compound & method & remark & harmonic free energy of adsorption at 10 Pa (200 °C) [eV] & harmonic free energy of adsorption at 10 Pa (300 °C) [eV] & harmonic free energy of adsorption at 10 Pa (400 °C) [eV] \\
\hline
CH$_{3}$I(ads) on Mo(110) & optB88-vdW//rev-vdW-DF2 & the same calculation in rev-vdW-DF2 missed its lab check on binding energies & -0.16 & 0.06 & 0.28 \\
HCHO on the Si-terminated (111) surface of C54-phase TiSi$_{2}$ & RPBE//rev-vdW-DF2 & the same calculation in rev-vdW-DF2 missed its lab check on binding energies & 0.52 & 0.78 & 1.04 \\
CH$_{2}$NH adsorbate on an ε-TaN(10$\bar{1}$1) slab with N termination & r2SCAN+rVV10//rev-vdW-DF2 & the same calculation in rev-vdW-DF2 missed its lab check on binding energies & -2.31 & -2.04 & -1.76 \\
c-[C(CHCH$_{3}$)CHCHCHCH] adsorbed on CoSi$_{2}$(111) with Si termination & optB88-vdW//rev-vdW-DF2 & the same calculation in rev-vdW-DF2 missed its lab check on binding energies & -0.16 & 0.14 & 0.43 \\